{"compound": "Ag2CuSnSe4(1 0 0) slab", "space_group": "I-42m", "system": "11.4 Å film", "method": "SevenNet-l3i5 (machine-learned potential)", "surface energy [J/m2]": 0.38}
{"compound": "TaPt2S3Se3", "space_group": "P3m1", "system": "neutral S_Se center (site 2 of 3), 36-atom cell, from the pure elements", "method": "SevenNet-0 (machine-learned potential)", "remark": "doubtful: it includes the strain energy of another functional's geometry", "defect formation energy [eV]": -0.33}
{"compound": "Rh7Al", "space_group": "Fm-3m", "system": "Cu_Rh center (next to 2 Al and 10 Rh), 1 in 28", "method": "PBEsol", "remark": "doubtful", "substitution energy [eV]": 0.39}
{"compound": "WC-type tantalum nitride", "system": "Pd_Ta center, 1 in 18", "method": "PBEsol", "density of states within about 0.4 eV of the Fermi level [states/eV per atom]": 0.147}
{"compound": "MgLa2MnO6", "space_group": "R-3", "system": "Ca_Mg center, 1 in 4", "method": "HSE06", "calculated widest gap near the Fermi level [eV]": 3.712, "calculated gap between filled and empty levels [eV]": 3.712, "net spin moment of the cell [μB]": 12, "largest spin moment on one atom [μB]": 2.717}
{"compound": "PdCu4In", "space_group": "F-43m", "system": "Mg_In center, 1 in 4", "method": "PBEsol", "substitution energy [eV]": -0.38}
{"compound": "NaInSb", "space_group": "P1", "system": "neutral Na_i center, 36-atom cell, from the pure elements", "method": "HSE06", "remark": "doubtful: it includes the strain energy of another functional's geometry", "defect formation energy [eV]": -0.18}
{"compound": "RuAuZn2", "space_group": "P4/mmm", "method": "r2SCAN", "lattice constant a [Å]": 4.113, "lattice constant c [Å]": 3.375}
{"compound": "BaCuSbSe3", "space_group": "P-1", "system": "Mg substituting for Sb, 1 in 6", "method": "PBEsol", "calculated widest gap near the Fermi level [eV]": 0.865, "calculated gap between filled and empty levels [eV]": 0.000}
{"compound": "RhPtNiAl3", "space_group": "P4mm", "method": "SevenNet-0 (machine-learned potential)", "elastic constant C44 [GPa]": 46.09, "Poisson's ratio (Hill average)": 0.429}
{"compound": "Pt3Pd2Zn4(0001) slab", "space_group": "P-3m1", "system": "8.0 Å film", "method": "r2SCAN", "work function [eV]": 4.98}
{"compound": "BaFe2H6", "space_group": "P6/mmm", "method": "PBEsol", "energy of formation [eV/atom]": -0.27}